{"formula": "W5Si3", "sg": "I4/mcm", "case": "interstitial O", "xc": "RPBE", "remark": "not checked against measurements", "formation energy above that of the most favorable O site, at the W-rich extreme where the formation energy of a native defect falls to zero [eV]": 0.72, "formation energy above that of the most favorable O site, at the Si-rich extreme where the formation energy of a native defect falls to zero [eV]": 1.04, "defect formation energy relative to the lowest-energy O site, with chemical potentials halfway between their extremes [eV]": 0.78}
{"formula": "bare W(110)", "case": "reaction MoO2(acac)2 → MoO(acac)2* + O* (MoO2(acac)2 = bis(acetylacetonato)dioxomolybdenum), 1.48 nm² cell, gas at 10 Pa", "xc": "transition-state theory on r²SCAN+rVV10", "remark": "this method missed its lab check on sticking probabilities; a higher saddle may lie on the way; other bonds change too; the adsorbed molecule has a nearly broken bond; the saddle may be that of another motion; with estimated vibrations", "log10 of the prefactor of the reaction from the adsorbed state in s⁻¹ at 250 °C": 12.4, "log10 of the surface reaction rate constant relative to the adsorbed state, k in s⁻¹, T = 250 °C": 11.8}
{"formula": "tetragonal (P42/nmc) HfO2 with P on 12.5% of the cation sites and compensating vacancies on 3.12% of the cation sites", "case": "stress-free, one quasi-random Hf27P4O64 cell", "xc": "DFT-LDA", "remark": "not checked against measurements; the tetragonal cell is distorted, and is tetragonal only on average", "smallest of the three pseudocubic lattice parameters [angstrom]": 4.948, "intermediate axis length of the pseudocubic unit cell [angstrom]": 4.977, "longest edge of the pseudocubic cell [angstrom]": 5.228}
{"formula": "low-density a-InGaZnO4 model with ρ = 5.24 g·cm⁻³", "case": "O atom (bonded to 1 In, 1 Ga and 1 Zn at 1.83 to 2.07 Å), defect-free, quenched sample 7", "xc": "r²SCAN with semicore states", "remark": "such values missed their lab check; a learned potential made the glass", "electric quadrupole coupling constant C_Q of the O-17 nucleus [MHz]": 5.80}
{"formula": "Ni_3 cluster on monolayer WSe2", "case": "lowest form found, unreacted with the surface", "xc": "rev-vdW-DF2", "remark": "the same calculation in r2SCAN+rVV10 missed its lab check; rests on an intact structure that is metastable against reacting with the surface; the program warned about an electronic state; the flat form isn't level", "binding energy per atom relative to free atoms (positive = bound) [eV]": 2.91}
{"formula": "the gas-phase dissociative ionization e⁻ + TaCl(OMe) → TaCl + OCH3⁺ (rearranged) + 2 e⁻", "xc": "PBE0-D3(BJ)//ωB97X-D3(BJ)", "remark": "not checked against measurements; a ground state's spin is unsure", "minimum energy thermochemically required for the reaction at 0 K [eV]": 12.72}
{"formula": "La–Y co-doped polar o-phase Hf0.5Zr0.5O2 (Pca2_1) with La on 3.12% and Y on 3.12% of cation sites, compensated by vacancies on 1.56% of O sites", "case": "stress-free, one quasi-random Hf15Zr15LaYO63 cell", "xc": "r²SCAN+rVV10", "V per cation [Å³]": 33.94, "mean anion polar displacement (fluorite reference) [angstrom]": 0.278}
{"formula": "clean (-111) facet of m-HfO2", "case": "reaction Hf* + TiF4(g) → [1 Ti in Hf's place]* + HfF4(g) at a top Hf atom (originally bonded to 6 O), 1.31 nm² cell", "xc": "rev-vdW-DF2//r²SCAN+rVV10", "remark": "not checked against measurements", "reaction energy of the conversion [eV]": 0.73}
{"formula": "alpha-Al2O3", "sg": "R-3c", "case": "Ge on Al's site, charge -2, spin 1/2, about C3 symmetry, nucleus: O with 4 Al at 1.87 to 1.99 Å, 2.86 Å from the atom with the most spin, mean of 3 alike", "xc": "PBEsol on HSE06 geometries", "remark": "this charge is never the stable one", "isotropic ¹⁷O hyperfine constant A_iso [MHz]": -63.5, "¹⁷O anisotropic HFCC A_aniso (A∥ = A_iso + 2A_aniso) [MHz]": -5.25, "eQV_zz/h at the ¹⁷O nucleus [MHz]": 2.24, "spin density integrated over the atom's Voronoi cell [electrons]": 0.054}
{"formula": "a-In-Ga-O (In:Ga = 2:1) containing an H_i defect", "case": "180-atom sample no. 8", "xc": "HSE06 (relaxed in HSE06) + transition-state theory with r²SCAN prefactors", "remark": "a learned potential made the glass; the activation energy is too high, to judge by measurements", "Arrhenius activation energy of the defect diffusivity (q = +1, 100–400 °C) [eV]": 1.35, "log₁₀(D₀ / cm² s⁻¹) for charge state +1, 100–400 °C": -1.2}
{"formula": "SiGe", "sg": "F-43m", "case": "silicon recoil atom, bonded to 4 Ge, 144-atom cell at 0 K, kicked along [0.27 -0.77 1], 48° from pointing at a bonded neighbour, on a line that passes 1.0 Å from the Si atom 3.8 Å ahead, one trajectory after a recoil of 11.9 eV", "xc": "r²SCAN molecular dynamics", "ΔE_pot at 3.75 fs (relative to the pristine crystal) [eV]": 0.64, "ΔE_pot at 5.03 fs (relative to the pristine crystal) [eV]": 1.09, "ΔE_pot at 7.67 fs (relative to the pristine crystal) [eV]": 2.19, "ΔE_pot at 11.95 fs (relative to the pristine crystal) [eV]": 3.71, "ΔE_pot at 16.59 fs (relative to the pristine crystal) [eV]": 4.13, "ΔE_pot at 24.68 fs (relative to the pristine crystal) [eV]": 4.49}
{"formula": "substitutional F on the O site in amorphous In-Zn-O (In:Zn = 1:2)", "case": "charge -1, as a fluoride ion, with two electrons trapped near it, with F bonded to Zn at 2.10 Å, Zn at 2.15 Å, In at 2.22 Å", "xc": "r2SCAN meta-GGA", "remark": "a learned potential made the glass; in a larger cell the conduction band may take its electrons", "highest harmonic wavenumber of the defect with the host atoms frozen [cm^-1]": 328, "QTAIM charge of that F atom [e]": -0.81}